Ba3N2H4 (R-3m, No. 166) by HSE06 → calculated band gap 2.61 eV
Hg2AsCl (P2/m, No. 10), start: r²SCAN by GW (G0W0@r2SCAN) → calculated band gap 0.85 eV
ThSbTe (P4/nmm, No. 129) by PBE → calculated band gap 0.00 eV
ZnBe3Te4 (P-43m, No. 215) by HSE06 → calculated band gap 2.65 eV
SrCaZr2O6 (P42mc), start: r²SCAN by GW (G0W0@r2SCAN) → calculated band gap 6.00 eV
SrSiH6 (R-3m) by HSE06 → calculated band gap 2.97 eV
PbPdO2 (Imma, No. 74) by HSE06 → calculated band gap 0.95 eV
Rb2PdCl4 (P4/mmm, No. 123) by HSE06 → calculated band gap 3.24 eV
GaZrF7 (Cmme, No. 67) by HSE06 → calculated band gap 7.81 eV
CuHS (Pmn21, No. 31) by r2SCAN+D4 → calculated band gap 1.46 eV
Nb2MoSi2 (P4/mbm, No. 127) by r2SCAN → calculated band gap 0.00 eV
Rb2ZrV2O8 (P-3, No. 147) by HSE06 → calculated band gap 4.93 eV